Calculated properties

- a regular O atom near the interface of amorphous Al2O3 on amorphous InGaZn4O7, 0.2 Å into the amorphous InGaZn4O7 from interface 2, total charge +1, reaction: O-H → H on another O, sought towards the channel's middle: HSE06 + transition-state theory with a kT/h prefactor (remark: one path at one site in one model; may include a change elsewhere in the stack; not checked against measurements) decadic logarithm of the forward rate constant in 1/s, corrected for zero-point energy, at 125 °C 4.6, decadic logarithm of the forward rate constant in 1/s, corrected for zero-point energy, at 400 °C 8.2, log10 of the ZPE-corrected reverse rate constant in s⁻¹ at 125 °C 9.6, log10 of the ZPE-corrected reverse rate constant in s⁻¹ at 400 °C 11.2
- Si dangling bond backed by two C and one N near the nitrided SiO$_2$/4H-SiC(11-20) interface, 0.6 Å into the 4H-SiC from interface 1, total charge 0, reaction: Si-H + NH3 → Si-NH2 + H2: HSE06 + transition-state theory with a kT/h prefactor (remark: one path at one site in one model; a lower spin state wasn't relaxed; not checked against measurements) decadic logarithm of the forward rate constant in 1/s, corrected for zero-point energy, at 125 °C -32.8, decadic logarithm of the forward rate constant in 1/s, corrected for zero-point energy, at 400 °C -13.9, log10 of the ZPE-corrected reverse rate constant in s⁻¹ at 125 °C -43.1, log10 of the ZPE-corrected reverse rate constant in s⁻¹ at 400 °C -20.0
- near-interface oxygen vacancy in a-HfO$_2$/a-InGaZn$_4$O$_7$, 1.8 Å into the amorphous HfO2 from interface 2, total charge +2, reaction: H in the O vacancy + H on a nearby anion → the vacancy + H2: HSE06 + transition-state theory with a kT/h prefactor (remark: one path at one site in one model; not checked against measurements) decadic logarithm of the forward rate constant in 1/s, corrected for zero-point energy, at 125 °C 0.6, decadic logarithm of the forward rate constant in 1/s, corrected for zero-point energy, at 400 °C 5.8
- a regular Hf-O bond near the interface of amorphous HfO2 on amorphous InGa3Zn2O8, 1.7 Å into the amorphous HfO2 from interface 1, total charge 0, reaction: Hf-O + H2 → Hf-H + H-O: r2SCAN+rVV10 + transition-state theory with a kT/h prefactor (remark: one path at one site in one model; not checked against measurements) decadic logarithm of the forward rate constant in 1/s, corrected for zero-point energy, at 125 °C -3.4, decadic logarithm of the forward rate constant in 1/s, corrected for zero-point energy, at 400 °C 3.5, log10 of the ZPE-corrected reverse rate constant in s⁻¹ at 125 °C 6.3, log10 of the ZPE-corrected reverse rate constant in s⁻¹ at 400 °C 9.2